Simulation summary

bare Mo(110) surface, surface Mo atom (bonded to 10 Mo, and to O of the adsorbate; level with the adsorbate-free surface's top heavy atom; one of 3 alike) beside intact adsorbed EtCOOH, surface concentration Γ = 0.89 nm⁻² by r2SCAN+rVV10 -> smallest bonded Mo–Mo distance 2.63 Å, maximum Mo–Mo bond length 3.17 Å, d(Mo–O_ads) 2.18 Å